According to SevenNet-l3i5 (machine-learned potential), Hf1 N4 Ti2 Zr1 (space group Pmm2, #25) has a wavenumber of the lowest-lying optical phonon at the Brillouin zone centre (negative if imaginary) of 120.5 cm^-1.
At the PET-MAD-S 1.6 (machine-learned potential) level, Pt2AgB (space group Cmmm) shows an average volume per atom of 14.8 Å^3/atom.
According to DFT-HSE06, Hf3 N3 Nb1 (space group R3m, #160) has an average volume per atom of 12.9 Å^3/atom.
At the RPA@r2SCAN level, Ba1 Cs1 H6 Ir1 (space group F-43m, #216) shows an enthalpy of formation of -0.50 eV atom⁻¹.